compound  space group  system  theory  remark  result
Ba$_{3}$YInS$_{6}$  R$\bar{3}$c, #167  mobile holes (h⁺)  HSE06 with spin–orbit coupling  -  thermopower S with 1e+18 carriers/cm³ at 300 K 672 uV/K; thermopower S with 1e+19 carriers/cm³ at 300 K 474 uV/K; thermopower S with 1e+20 carriers/cm³ at 300 K 279 uV/K; thermopower S with 1e+21 carriers/cm³ at 300 K 102 uV/K
cubic dimagnesium stannide  -  n-type carriers  r2SCAN with spin–orbit coupling  The undoped crystal's own electrons and holes change the coefficient by 10 μV/K or more up to 10¹⁹ per cm³ at 300 K, up to 10²⁰ at 600 K and up to 10²⁰ at 900 K, and the second set's often at heavier doping and lower temperature too. Those values hang on the gap, and on giving electrons and holes the same relaxation time. r2SCAN usually makes a gap too narrow. HSE06 gives these bands a gap of 0.03 eV  thermopower S with 1e+18 carriers/cm³ at 900 K -58 uV/K; thermopower S with 1e+19 carriers/cm³ at 900 K -75 uV/K; thermopower S with 1e+20 carriers/cm³ at 900 K -175 uV/K; thermopower S with 1e+21 carriers/cm³ at 900 K -114 uV/K
barium gallate  P6$_{3}$22, #182  -  HSE06  -  clamped-ion dielectric permittivity ε(∞) 3.06; optical refractive index 1.75; birefringence 0.012; below-gap reflectance 0.074; electronic polarizability 10.8 Å³ per formula unit
BaAl$_{2}$As$_{2}$  P2$_{1}$/c, #14  -  r2SCAN and r2SCAN+rVV10  -  clamped-ion dielectric permittivity ε(∞) 10.1; ε$_{ion}$ 7.07; optical refractive index 3.18; birefringence 0.305; below-gap reflectance 0.271; electronic polarizability 23.2 Å³ per formula unit
Sr$_{2}$ScGaS$_{5}$  Cmc2$_{1}$, #36  T = 300 K  r2SCAN  -  lattice thermal conductivity κ$_{L}$ of an individual 100 nm crystallite along the a axis 3.6 W m⁻¹ K⁻¹; single-grain lattice thermal conductivity κ$_{l}$ (b axis, 100 nm grain) 0.91 W m⁻¹ K⁻¹; c-axis κ$_{ph}$ within one 100 nm crystallite 1.2 W m⁻¹ K⁻¹
Fe$_{2}$CrSi  Fm$\bar{3}$m, #225  -  r2SCAN and PBEsol+U  -  clamped-ion dielectric permittivity ε(∞) 30.2; ε$_{ion}$ 27.2; optical refractive index 5.50; birefringence 0.000; below-gap reflectance 0.479; electronic polarizability 9.29 Å³ per formula unit
ZnVSF5  P-1  -  r2SCAN+U and PBEsol+U  -  clamped-ion dielectric permittivity ε(∞) 3.25; ε$_{ion}$ 3.03; optical refractive index 1.80; birefringence 0.553; below-gap reflectance 0.082; electronic polarizability 16.0 Å³ per formula unit
rock-salt CaS  Fm-3m  -  r2SCAN  -  single-axis r.m.s. amplitude of vibration of S at 0 K 5.2 pm; single-axis r.m.s. amplitude of vibration of S at 300 K 8.9 pm; single-axis r.m.s. amplitude of vibration of Ca at 0 K 5.0 pm; single-axis r.m.s. amplitude of vibration of Ca at 300 K 9.1 pm
GdTiGe  I4/mmm  -  r2SCAN  -  rms atomic displacement of gadolinium per Cartesian direction at 0 K 0.033 Å; rms atomic displacement of titanium per Cartesian direction at 0 K 0.045 Å; rms atomic displacement of germanium per Cartesian direction at 0 K 0.040 Å
YbGa$_{4}$  C2/m, #12  -  r2SCAN  -  average on-site IFC (Yb) 39 N/m; average on-site IFC (Ga) 101 N/m
Bi$_{2}$SeS$_{2}$  Immm, #71  -  HSE06 with spin–orbit coupling  -  Seebeck coefficient at zero doping and 300 K with 1/τ(E) ∝ DOS(E) -25 uV/K; Seebeck coefficient at zero doping and 600 K with 1/τ(E) ∝ DOS(E) -92 uV/K; Seebeck coefficient at zero doping and 900 K with 1/τ(E) ∝ DOS(E) -121 uV/K
2H-molybdenum(IV) selenide  -  -  HSE06 with spin–orbit coupling  -  intrinsic S$_{aa}$(900 K) -84 uV/K; S$_{c}$ (undoped, 900 K) -277 uV/K